Calculated properties

1. B2 AlNi (#221), on the lattice of AlCu: SCAN net moment 0.00 μB/atom
2. GeSi7 (I-42m): PBE computed band gap 0.51 eV
3. NbS4W (#187), -1% uniaxial strain along [11-20]: PBE+D3(BJ) mean transverse strain 0.167 %
4. zinc-blende AlN: r²SCAN computed band gap 3.94 eV; vs experiment: band gap = 5.34 eV (zinc blende, indirect)